Simulation summary

SevenNet-l3i5 (machine-learned potential) run on Ag2Sn (space group C2/c, no. 15) finished: volume = 20.5 Å³ per atom
r²SCAN run on Ge5S2Te3 (space group Cm) finished: volume = 25.6 Å³ per atom